TaC in Fm-3m, P trapped at a vacancy of Ta, P next to 3 C by DFT (r2SCAN) => shortest phosphorus-carbon distance 1.85 Å, P offset from the closest perfect-lattice Ta position (a vacancy) 0.44 Å
α-AlF₃(011̄2) at the hexacoordinated surface site, ligand transfer F* + Zn(CH3)2 → CH3* + ZnF(CH3), which hands CH3 to a top Al atom (originally bonded to 6 F), 1.92 nm² surface cell by rev-vdW-DF2//r2SCAN+rVV10 (remark: not checked against measurements) => energy of the deepest minimum found relative to the separated reactants -1.27 eV, ΔE_reaction, most strongly bound state found to noninteracting products 2.14 eV
amorphous InGaO_x (In/Ga = 1/2), O atom (bonded to 2 In and 2 Ga; to 2 In and 1 Ga without the defect; 2.48 Å from the defect) at an O vacancy holding one H (charge -1; as H on metal; the missing O was bonded to 1 In and 3 Ga; nearest metals Ga at 1.7 Å, Ga at 1.9 Å, Ga at 2.2 Å, In at 2.5 Å and Ga at 3.4 Å) by DFT (r2SCAN) (remark: such values missed their lab check; a learned potential made the glass; it may ionize in a larger cell; metals trap two of the electrons, and in HSE06 such forms are almost never as stable as charge +1) => ¹⁷O quadrupolar coupling constant C_Q -2.79 MHz, electric-field-gradient (EFG) asymmetry η 0.17
the reaction SiCl4* → SiCl3* + Cl* on Si-terminated CoSi2(111) precovered with 1.3 iPr-amd per nm², 1.49 nm² cell, iPr-amd: N,N'-diisopropylacetamidinate by optB88-vdW//rev-vdW-DF2 (remark: the same calculation in rev-vdW-DF2 missed its lab check on clean surfaces' barriers; the saddle is mainly another motion than the bond's breaking; the clean surface's cell may differ in width) => change in transition-state energy from the clean surface, with both energies relative to the gas -0.27 eV
CH₃CH₂I* → CH₃CHI* + H* on Rh(111) with 2.5 Me-amd per nm², 1.57 nm² cell, Me-amd: N,N'-dimethylacetamidinate by optB88-vdW//rev-vdW-DF2 (remark: the same calculation in rev-vdW-DF2 missed its lab check on clean surfaces' barriers; the barrier may be too high, as the path starts above the reactants' lowest state; the clean surface's cell may differ in width; the clean surface's value is doubtful) => change in transition-state energy from the clean surface, with both energies relative to the gas 1.03 eV
single Ir adatom on graphene with its in-plane lattice constant expanded by 1.5% in both directions by rev-vdW-DF2 (remark: the same calculation in r2SCAN+rVV10 missed its lab check on metal adatoms) => energy change on adsorbing an isolated atom on the surface (negative if bound) -1.635 eV
aqueous cleavage of the Si-O bond of Si(SiH3)3-OH (a cluster model of silicon) by OH⁻, with 3 extra explicit water molecules and 1 M etchant, via an associative route by DLPNO-CCSD(T)/CBS//B3LYP-D4 plus ωB97M-V/SMD solvation (remark: this method missed its lab check) => Gibbs free energy of the reactant complex relative to the separated reactants at 25 °C -21.6 kJ mol⁻¹, first transition-state free energy with respect to infinitely separated reactants (silicon–oxygen bond formation and hydrogen transfer, 25 °C) 41.4 kJ mol⁻¹, G(adduct intermediate) − G(separated reactants) at 25 °C 17.9 kJ mol⁻¹, ΔG_TS2 relative to the free reactants (Si-O breaking, T = 25 °C) 41.8 kJ mol⁻¹, free energy of the product complex with respect to the isolated reactants at 25 °C -18.2 kJ mol⁻¹
surface-hydroxylated m-HfO₂(1̄11) (2.3 OH_t and 2.3 OH_br per nm²), surface O atom (bonded to 3 Hf, and to Ge of the adsorbate; 1.3 Å below the adsorbate-free surface's top heavy atom) beside reacted GeCl4 (split into Cl3Ge (on Hf and O) and Cl (on Hf)), surface concentration Γ = 0.76 nm⁻² by r2SCAN on r2SCAN+rVV10 geometries (remark: other products may be lower) => O Bader charge (ground state) -1.34 e, Bader atomic charge q(O) in the core-hole final state, hole charge counted -0.83 e
Ge-centred dangling bond with Si₂Ge back-bonds near the SiO₂/Si₀.₇₅Ge₀.₂₅(001) interface with Si₀.₇₅Ge₀.₂₅ at its own relaxed lattice constant, 0.9 Å into the Si0.75Ge0.25 from interface 1, total charge 0, reaction: Ge• + HF → Ge-F + H by LC-ωPBE + transition-state theory with a kT/h prefactor (remark: one path at one site in one model; the released atom ends up bonded, not free; the products have a lower arrangement; not checked against measurements) => decadic logarithm of the ZPVE-corrected rate constant of the reverse reaction in s⁻¹ at 125 °C 0.3, decadic logarithm of the ZPVE-corrected rate constant of the reverse reaction in s⁻¹ at 400 °C 5.7
α-cristobalite SiO₂(101) surface with 4.9 single silanol groups per nm², O atom (in C6H16HfN2O; bonded to Hf; accepting 2 H bonds from O) of the adsorbed product of the step O-Hf(NEtMe)3* + O → O-HfO(NEtMe)2* + NEtMe (earlier: Hf(NEtMe)4 binds at O-H and loses NEtMe as HNEtMe), surface concentration Γ = 0.61 nm⁻² by HSE06 ΔSCF on r2SCAN+rVV10 geometries (remark: not checked against measurements; the product may have lower forms) => O 1s core-level shift with respect to O bound to 2 H atoms in gaseous H₂O -5.08 eV
TiSi in Pnma, Ga(Si), chemical potentials bounded by the elemental phases or spontaneous vacancy formation, competing compounds not considered by RPBE on r2SCAN geometries (remark: not checked against measurements) => dissolution energy of Ga from bulk Ga (Ti-rich) -0.87 eV, dissolution energy of Ga from bulk Ga (Si-rich) 0.61 eV
HfZrO₄ in Pc, Sb(Hf), spin magnetic moments of 0 and 1 μB in charge states +1 and 0, respectively by DFT (r2SCAN) (remark: one charge is never the lowest (negative U); such barriers missed their lab check, and real ones can be far lower) => Marcus activation energy for electron capture by the defect in charge state +1 0.03 eV
amorphous phase of In-Ga-Zn-O with 3:1:2 cation stoichiometry, Zn atom (bonded to 4 O; 2.84 Å from the defect) at interstitial H (charge +1; as a hydroxyl; nearest metals Zn at 2.3 Å, Zn at 2.5 Å, Zn at 2.8 Å, Ga at 3.1 Å and Zn at 3.1 Å) by HSE06 on r2SCAN geometries (remark: such values missed their lab check; a learned potential made the glass) => ⁶⁷Zn NQCC (C_Q) 13.1 MHz
ZrO₂ in P2₁/c, baddeleyite lattice, a < b < c, β = 99°, stretched along [010], other σij = 0 by DFT-PBEsol (remark: not checked against measurements; the functionals may not fail in the same way) => engineering tensile strain at peak stress 11.2 %
rutile TiO₂, Ag(Ti), charge -2, spin 1/2, about C2h symmetry, nucleus: Ag with 6 O at 2.10 to 2.30 Å, part of the defect and with the most spin by hybrid DFT (HSE06) => spin density integrated over the atom's Voronoi cell 0.539 electrons, s-orbital spin population in the atom's PAW sphere -0.002 electrons, p-orbital spin population in the atom's PAW sphere -0.004 electrons, integrated d spin density inside the atomic PAW sphere 0.552 electrons
zincblende AlP in F4̄3m, Ca(Al), Δμi = 0 for all elements, relative to the elemental phases by rev-vdW-DF2 with HSE06 band edges (remark: not checked against measurements) => formation energy with the Fermi level at midgap 1.22 eV, q minimizing the formation energy E_f(q) at EF = Eg/2 above the VBM -1 e
Zn:ZrO₂ in the antipolar Pbca phase, 3.12 cation% Zn, with compensating V_O on 1.56% of O sites, film constrained in plane to the (001) net of the polar phase, biaxially strained by +2%, own lowest-energy orientation, alloy modeled by one Zr₃₁ZnO₆₃ SQS by DFT (LDA) (remark: not checked against measurements) => energy above the polar Pca2_1 film -18.6 meV per formula unit
one platinum atom replacing a host atom 4.0 Å beneath the (111) face of ferromagnetic nickel by r2SCAN+rVV10 on rescaled rev-vdW-DF2 geometries (remark: the same calculation in rev-vdW-DF2 missed its lab check on pure metals) => Pt_Ni defect formation energy (μ_Pt from solid Pt, μ_Ni from ferromagnetic bulk Ni) -0.21 eV
BH₃* → BH₂* + H* step on the (0001) facet of Ru precovered with 1.3 hfac per nm², 1.59 nm² cell, hfac: hexafluoroacetylacetonate by r2SCAN+rVV10//rev-vdW-DF2 (remark: not checked against measurements) => reaction energy relative to isolated adsorbed species, without coadsorbate interactions 0.07 eV
bare Ti(0001) slab, Si atom (in C3H7Si; bonded to 3 C, and to 4 Ti of the surface) of reacted SiMe3Cl (split into C3H7Si (on Ti), 2 × H (on Ti) and Cl (on Ti)), surface concentration Γ = 0.84 nm⁻² by r2SCAN+rVV10 (remark: other products may be lower) => minimum Si–C bond length 1.88 Å, distance from Si to its farthest bonded C neighbor 1.94 Å, shortest Si–Ti_surf bond distance 2.60 Å, longest Si–Ti(surf) bond length 3.06 Å, Δz above the uppermost heavy atom of the adsorbate-free surface 1.9 Å
ZnF₂ surface with (110) orientation, reaction Zn* + 2 F* + 2 THF(g) → Zn vacancy + ZnF2(THF)2(g) at a top Zn atom (originally bonded to 5 F), 1.65 nm² surface cell by rev-vdW-DF2//r2SCAN+rVV10 (remark: not checked against measurements) => overall reaction energy, normalised to the number of atoms removed 1.71 eV
amorphous GaZnO_x (Ga/Zn = 1/5), Zn atom (bonded to 3 O and 1 H; to 4 O without the defect; 1.59 Å from the defect) at an O vacancy holding two H (charge 0; as two H on metals; the missing O was bonded to 4 Zn; nearest metals Zn at 1.6 Å, Zn at 2.1 Å, Zn at 2.1 Å, Zn at 2.7 Å and Zn at 3.5 Å) by DFT (r2SCAN) (remark: such values missed their lab check; a learned potential made the glass; includes a lasting rearrangement of the glass) => ⁶⁷Zn NQCC (C_Q) -21.1 MHz, electric-field-gradient (EFG) asymmetry η 0.05
MoC in P-6m2, Os migration by the vacancy mechanism, on Mo's site, paired with a vacancy of Mo by optB86b-vdW on r2SCAN geometries (remark: the same calculation in r2SCAN missed its lab check) => extrinsic diffusion activation energy (fixed vacancy concentration) 3.16 eV
wurtzite InN in P63mc, Zr on In's site, charge +1 by hybrid DFT (HSE06) => separation between the zirconium atom and each of its 4 nearest nitrogen atoms 2.08 Å, Zr–N bond-stretching force constant (4 nearest N neighbours) 10.3 eV/Å²
hydroxylated wurtzite ZnO(10-10), with 3.0 terminal OH, 3.0 bridging OH and 3.0 H2O per nm², reaction O-H* + AlMe2(OiPr) → O-AlMe(OiPr)* + CH4 (first ligand exchange), 1.34 nm² cell by HSE06-D3(BJ)//r2SCAN+rVV10 (remark: r2SCAN+rVV10 missed its lab check on barriers) => activation energy from the adsorbed state 0.91 eV, transition-state energy relative to the separated reactants -1.26 eV, reverse activation energy from the adsorbed products 0.82 eV
alpha-WB in I4₁/amd, Fuchs–Sondheimer p = 0, no grain-boundary scattering, averaged over orientations by r2SCAN + a Boltzmann size-effect model (remark: not checked against measurements; its bulk resistivity comes from a calculation that missed its lab check) => electrical resistivity as a 5 nm thin film at 295 K 25.7 μΩ-cm, electrical resistivity as a 10 nm thin film at 295 K 20.3 μΩ-cm, electrical resistivity as a 20 nm thin film at 295 K 17.6 μΩ-cm, electrical resistivity as a 50 nm thin film at 295 K 16.0 μΩ-cm
zinc-blende AlAs in F-43m, Al on As's site, net spin 2 μB at charge 0 and 1 μB at charge -1 by DD-r2SCAN (remark: such values missed their lab check) => reorganisation energy λ for q = 0, starting at the q = -1 equilibrium geometry 0.31 eV, Huang–Rhys factor on the q = 0 potential energy surface, starting from the q = -1 structure 16, effective vibrational energy ħΩ of the charge 0 state along the 0/-1 configuration coordinate 18 meV, reorganisation energy λ for q = -1, starting at the q = 0 equilibrium geometry 0.30 eV, Huang–Rhys factor on the q = -1 potential energy surface, starting from the q = 0 structure 16, effective vibrational energy ħΩ of the charge -1 state along the 0/-1 configuration coordinate 18 meV
RuO₃ on Al/Ru-terminated RuAl(110) by rev-vdW-DF2 (remark: some starts fell apart, so it may be short-lived) => nearest-neighbour distance from adsorbate Ru to surface Ru 2.51 Å, shortest Ru-Al distance (adsorbate Ru, surface Al) 2.90 Å, shortest O-Al distance (adsorbate O, surface Al) 1.90 Å, shortest O-Ru distance (adsorbate O, surface Ru) 2.18 Å, longest Ru-O bond length in the adsorbate 2.14 Å
clean rutile SnO₂(110), ordered monolayer of the thiol C12H10S (R-SH → RS* + H*, R = biphenyl-4-yl, H* on a surface anion), molecules packed at 4.66 per nm², 2 to a cell by r2SCAN+rVV10 on rev-vdW-DF2 geometries (remark: not checked against measurements; sensitive to the slab's thickness) => reaction energy per molecule relative to the uncoated surface and gas-phase molecules (negative = favorable) -2.11 eV
gas-phase dissociative ionization e⁻ + Se(SMe)2 → Se(SMe) + SMe⁺ (rearranged) + 2 e⁻ by PBE0-D3(BJ)//ωB97X-D3(BJ) (remark: not checked against measurements) => thermochemical onset at 0 K 10.11 eV
adsorbate-free Ag(111) surface, ordered monolayer of the phosphonic acid C6H7O3P (R-PO(OH)2 → RPO3H* + ½ H2, R = phenyl), molecules packed at 3.47 per nm², 1 to a cell by BEEF-vdW on rev-vdW-DF2 geometries (remark: this kind of calculation missed its lab check; such changes were mostly too negative) => work function shift relative to the uncoated surface -0.52 eV
amorphous In-Zn oxide (In:Zn = 5:1), O atom (bonded to 4 In at 2.12 to 2.38 Å) (the lower in coupling of 2 such), defect-free, quenched sample 7 by HSE06 on r2SCAN geometries (remark: such values missed their lab check; a learned potential made the glass) => ¹⁷O quadrupolar coupling constant C_Q -2.75 MHz